Calculated properties

formula & symmetry & method & spin magnetic moment of Mn [μB] & experiment \\
\hline
Nb$_2$Mn$_4$O$_9$ & P-3c1, trigonal & DFT (PBEsol) & 3.84 & ordered moment 5 μB (trigonal, for Mn, 4.2 K) \\
braunite Mn$_7$SiO$_{12}$ & - & PBE0 & 4.27 & - \\
alpha-MnS & Fm-3m, cubic & BLYP & 4.14 & ordered moment 5 μB (α, for Mn, 4.2 K) \\
Nb$_2$MnO$_6$ & Pbcn, orthorhombic & BLYP & 4.03 & - \\